First-principles data

[transition-state theory on ωB97M-V//r2SCAN+rVV10] methylated amorphous SiO2 (a model of SiOCH), with 2.8 Si-CH3 and 1.4 OH per nm², reaction C4H12NSi* + NH3 → C4H14N2Si + H* at a full inhibitor layer of bis(dimethylamino)dimethylsilane (bound by SiMe2(NMe2)2 + H* → SiC4H12N* + C2H7N; 0.7 per nm²), 1.45 nm² cell, gas at 10 Pa (remark: r2SCAN+rVV10 missed its lab check on layers' densities and losses; one patch of a glass that a learned potential made; the slab may have a lower form): activation energy of the reaction from the adsorbed state, from the local Arrhenius slope at 250 °C = 1.53 eV, decadic logarithm of the rate coefficient in s⁻¹ for reaction out of the adsorbed state at 250 °C = -5.2, log10(k_rev/s⁻¹) at 250 °C = 3.1, Arrhenius activation energy for product desorption into the gas phase at 250 °C = 0.81 eV, log10 of the first-order rate constant for desorption of the gaseous product in s⁻¹ at 250 °C = 10.9, log10 of the reaction probability at 250 °C = -16.8